DFT results

At the r2SCAN on HSE06 geometries level, a pair made of a nitrogen-for-oxygen substitution and a tin-for-indium substitution in bixbyite indium sesquioxide (charge +1, spin 1/2, on the In site with 6 O at a mean 2.18 Å, about C1 symmetry, nucleus: In with 5 O at 2.13 to 2.33 Å and 1 N at 2.22 Å, 2.22 Å from the atom with the most spin) (remark: the sign means little, as η is near 1) shows a quadrupole coupling eQVzz/h of ¹¹⁵In of -74.5 MHz.